[DFT (LDA)] Al2GaInSb4 [P-42m]: theoretical band gap Eg = 0.35 eV
[DFT-HSE06] CuPdSr2 [R3m]: theoretical band gap Eg = 0.00 eV
[DFT-r2SCAN] RuTa2 [P4/mmm]: theoretical band gap Eg = 0.00 eV
[HISS] CaClI [C2/m], -3% uniaxial strain along [001]: theoretical band gap Eg = 5.82 eV
[SCAN] calcium dioxide (CaO2) [Immm], -2.25% biaxial strain in the (100) plane: theoretical band gap Eg = 2.48 eV
[TM] TiHfSi [P4/nmm], +1.6% uniaxial strain along [110]: theoretical band gap Eg = 0.00 eV
[PBEsol+SOC] Ag2RhTi [I4/mmm], at 4.5 GPa: theoretical band gap Eg = 0.00 eV
[PBE0] alpha-MgH2 [P42/mnm]: theoretical band gap Eg = 5.63 eV
[DFT-HSE06] CdHgSe2 [P3m1], on the lattice of HgZnSe2: theoretical band gap Eg = 0.69 eV
[AM05] MgZnPtO4 [Imma]: theoretical band gap Eg = 0.93 eV
[optB86b-vdW] Pt4Nb [I4/m]: theoretical band gap Eg = 0.00 eV
[optB88-vdW] metallic rhodium (Rh) [R-3m]: theoretical band gap Eg = 0.00 eV [observed: Rh (Fm-3m): band gap 0 eV (a metal, no gap)]
[HISS+SOC] SnPdAu [Pmn21], on the lattice of AuInSn: theoretical band gap Eg = 0.00 eV
[AM05] InAl4P3Se3 [Pmm2], on the lattice of Al4GaP3Se3: theoretical band gap Eg = 1.05 eV
[DFT (LDA)] LuSi2TaO8 [I-4], on the lattice of LaSi2TaO8: theoretical band gap Eg = 3.30 eV
[DFT-PBEsol] NaCoO2 [P4/nmm] (remark: not the ground state): theoretical band gap Eg = 0.00 eV
[DFT-HSE06] Rb2La2SSe3 [P3m1]: theoretical band gap Eg = 3.11 eV
[DFT-r2SCAN] TiZr2C [P-6m2]: theoretical band gap Eg = 0.00 eV
[HSE06+D3(BJ)] SnTiS2Se2 [Pm], at 6 GPa: theoretical band gap Eg = 0.00 eV
[HSE06+D3] GaBrI2 [C2/m], at 3 GPa: theoretical band gap Eg = 3.30 eV
[HISS+SOC] Sc3LuS4F4 [I4mm], +2.25% biaxial strain in the (110) plane, other dimensions held: theoretical band gap Eg = 2.21 eV
[DFT-HSE06] Al3P2Sb [I-4m2]: theoretical band gap Eg = 1.66 eV
[DFT-HSE06] HgCd2ZnSe4 [Cm]: theoretical band gap Eg = 1.13 eV
[DFT-HSE06] Sb4SeTe5 [R-3m]: theoretical band gap Eg = 0.35 eV
[DFT-HSE06] InHg2AgSeS3 [Cm]: theoretical band gap Eg = 0.59 eV
[GW (G0W0 from HSE06)] GaSc6YN8 [Cmmm]: theoretical band gap Eg = 1.40 eV
[WC] AuRbSe [Cmcm], on the lattice of CsAuSe: theoretical band gap Eg = 1.65 eV
[DFT-HSE06] Al3CuTi2 [R-3m], +0.75% biaxial strain in the (11-20) plane: theoretical band gap Eg = 0.00 eV
[r2SCAN+rVV10] PtSnS4 [Imma]: theoretical band gap Eg = 0.86 eV
[HSE12+SOC] AgNiIrBa [R3m]: theoretical band gap Eg = 0.00 eV
[HISS] Ti4AgAl3 [I4/mmm], on the lattice of Sc4AgAl3: theoretical band gap Eg = 0.00 eV
[DFT-HSE06] GaV4C2As [P-6m2]: theoretical band gap Eg = 0.00 eV